| compound | symmetry | system | theory | result |
|---|---|---|---|---|
| MnAl | P4/mmm | moments aligned in the same direction | MS-B86bl | net magnetic moment μ 1.3 μB/atom |
| TaWCo6 | I4mm | - | rSCAN | N(E) within ~0.2 eV of EF 0.864 states/eV per atom |